Simulation summary

| Formula | Space group | Functional | Γ-point frequency of the computational cell's topmost phonon branch [cm^-1] | Energy relative to the composition-weighted average of GaAs and AlAs in their F4̄3m forms [meV atom⁻¹] |
|---|---|---|---|---|
| GaAl₃As₄ | No. 215 | GGA-PBE | 364.0 | 2.032 |